First-principles data

r2SCAN predicts that Bi3ScO6 (R-3) has a bulk/shear modulus ratio of 2.08, a v_l of 3.91 km/s, a S-wave velocity V_S of 2.11 km/s, a Debye-averaged speed of sound of 2.36 km/s, a Debye characteristic temperature of 279 K and a κ_min of 0.71 W/m-K.